Simulation summary

Rb2MgI2Cl2 (I4/mmm) was studied in r2SCAN+rVV10, where its formation energy per atom equals -1.94 eV/atom.
Within DFT (r2SCAN), rhombohedral sodium hexafluoroarsenate is found to have a formation energy per atom of -2.58 eV/atom.
F48 In8 La1 Sc7 (R-3) was studied in DFT-PBEsol, where its formation energy per atom equals -3.23 eV/atom.
Within r2SCAN+rVV10, CsHf8GaSi5Te2 (Amm2) is found to have a formation energy per atom of -0.82 eV/atom.
Within DFT (r2SCAN), Hf5 N12 Ta3 (I213) is found to have a formation energy per atom of -1.57 eV/atom.
Al4 C4 Zr1 (P-3m1) was studied in DFT (r2SCAN), where its formation energy per atom equals -0.40 eV/atom.
Within HSE06+D3, B2 Cl1 F11 Hg3 (R-3) is found to have a formation energy per atom of -2.15 eV/atom.
Cu2 Mo1 Ni4 Pb1 (I-4m2) was studied in DFT (r2SCAN), where its formation energy per atom equals 0.05 eV/atom.